DFT results

| Compound | Case | Method | Remark | Result |
|---|---|---|---|---|
| hydroxylated α-cristobalite SiO₂(101) (single silanols, 4.9 OH/nm²) | band of the free O-H stretch of hydrogen-bonded OH2 bonded to La (one mode per cell) at the reacting site after the step La-O-H* + Hf(NMe2)4 → La-O-Hf(NMe2)3* + HNMe2 (earlier: LaCp3 binds at O-H and loses Cp as CpH, then H2O replaces the grafted group's Cp with OH, releasing CpH (twice)), lateral cell size 1.6 nm² | r2SCAN+rVV10 | not checked against measurements; other bonds also changed, which the equation doesn't show; the product may have lower forms | integrated IR absorption intensity per cell, polarised along the surface normal 21 km/mol |
| Si(100)-(2×1), with one H on each dimer atom | band of the Mo-Cl stretch of Cl bonded to Mo (mixed with the skeletal bend at Mo bonded to Cl, two O and Si; one mode per cell) at the reacting site after the step Si-H* + MoO2Cl2 → Si-MoO2Cl* + HCl, 1.2 nm² cell | PBEsol | not checked against measurements; another conformer than in r2SCAN+rVV10; the product may have lower forms; rough, from few k-points | in-plane infrared intensity Ix + Iy per cell 42 km/mol |
| amorphous InGaZnO₄ slab bearing 6.9 OH per square nanometer of surface | band of the O-H stretch of hydrogen-bonded OH bonded to Ga and In (one mode per cell) at the reacting site before the step O-H* + MoO2Cl2 → O-MoO2Cl* + HCl, lateral cell size 1.2 nm² | rev-vdW-DF2 | not checked against measurements; one small patch, and a learned potential made the glass | integrated IR absorption intensity per cell, polarised along the surface normal 7.7 km/mol |
| β-Si₃N₄(0001) covered with NH₂ (6.0 nm⁻²) and NH (6.0 nm⁻²) | band of the Si-N stretch of NH2 bonded to Si (mixed with the motion of the slab's own bonds; one mode per cell) at the reacting site before the step N-H* + SiHCl3 → N-SiHCl2* + HCl, lateral cell size 1.5 nm² | PBEsol | not checked against measurements | integrated IR absorption intensity per cell, polarised along the surface normal 13 km/mol |
| hydroxylated m-HfO₂(1̄11) (2.3 terminal OH and 2.3 μ-OH per nm²) | band of the antisymmetric stretch of H bonded to Hf and Si (the lower in wavenumber of 2 such; one mode per cell) at the reacting site after the step O-H* + SiH3(NSi2H6) → O-SiH3* + disilazane, lateral cell size 1.3 nm² | PBEsol | not checked against measurements; the product may have lower forms | integrated IR absorption intensity per cell, polarised along the surface normal 75 km/mol |
| clean Ru(0001) | band of the symmetric C-H stretch of CH3 bonded to N (4 modes per cell) at the reacting site after the step Ti(NMe2)4 → Ti(NMe2)3* + NMe2*, lateral cell size 1.0 nm² | r2SCAN+rVV10 | not checked against measurements; the product may have lower forms | integrated IR absorption intensity per cell, polarised along the surface normal 87 km/mol |